First-principles data

AcNRhSi (P4/nmm) was studied in r2SCAN meta-GGA, where its mean interband ε2 from 800 to 2500 nm equals 10.
Within r2SCAN meta-GGA, ZrRh2 (C2/m) is found to have a mean interband ε2 from 800 to 2500 nm of 40.
CuPt₂Ti₂ (P4/mbm) was studied in r2SCAN meta-GGA, where its mean interband ε2 from 800 to 2500 nm equals 36.
Within r2SCAN meta-GGA, YNiGe2 (Immm) is found to have a mean interband ε2 from 800 to 2500 nm of 25.
IrLaMg (P6̄2m) was studied in r2SCAN meta-GGA, where its mean interband ε2 from 800 to 2500 nm equals 47.
Within r2SCAN meta-GGA, LaRhSi₂ (P2₁/m) is found to have a mean interband ε2 from 800 to 2500 nm of 27.
Within r2SCAN meta-GGA, Nb5RhIr4 (P4/mmm) is found to have a mean interband ε2 from 800 to 2500 nm of 19.
Al₃GeRu₄ (Pmmm) was studied in r2SCAN meta-GGA, where its mean interband ε2 from 800 to 2500 nm equals 4.8.
CaRu₃V₂ (P4/mmm) was studied in r2SCAN meta-GGA, where its mean interband ε2 from 800 to 2500 nm equals 46.
Within r2SCAN+rVV10, Ag₂SeTe (Cm) is found to have a mean interband ε2 from 800 to 2500 nm of 6.1.
Nb₂Pd₉Zn (P4/mmm) was studied in r2SCAN meta-GGA, where its mean interband ε2 from 800 to 2500 nm equals 40.
Sr3PdSn3Bi2 (P-62m) was studied in r2SCAN+rVV10, where its mean interband ε2 from 800 to 2500 nm equals 22.
Within r2SCAN meta-GGA, CuSn₄Sr₂Zn₃ (P4̄m2) is found to have a mean interband ε2 from 800 to 2500 nm of 21.
Within r2SCAN meta-GGA, AuPd₅Zn₄ (P4/mmm) is found to have a mean interband ε2 from 800 to 2500 nm of 20.
Within r2SCAN meta-GGA, Y4InC2S (P-6m2) is found to have a mean interband ε2 from 800 to 2500 nm of 12.
AlGe₃Mo₁₂ (Pmmm) was studied in r2SCAN meta-GGA, where its mean interband ε2 from 800 to 2500 nm equals 41.
CoFe₆Pd (R3̄m) was studied in r2SCAN meta-GGA, where its mean interband ε2 from 800 to 2500 nm equals 39.
Fe₂LaO₆Sr (R32) was studied in r2SCAN+U, where its mean interband ε2 from 800 to 2500 nm equals 3.2.
LaRuAsO (P4/nmm) was studied in r2SCAN meta-GGA, where its mean interband ε2 from 800 to 2500 nm equals 4.2.
Within r2SCAN meta-GGA, OsSm₃ (Pnma) is found to have a mean interband ε2 from 800 to 2500 nm of 42.
CNSc₃Sn (P3̄m1) was studied in r2SCAN meta-GGA, where its mean interband ε2 from 800 to 2500 nm equals 21.
As₂C₂Hf₃Ti (P3m1) was studied in r2SCAN meta-GGA, where its mean interband ε2 from 800 to 2500 nm equals 11.
Within r2SCAN meta-GGA, ZrNb2Si (Cmcm) is found to have a mean interband ε2 from 800 to 2500 nm of 37.
Within r2SCAN meta-GGA, InIrSm (P6̄2m) is found to have a mean interband ε2 from 800 to 2500 nm of 43.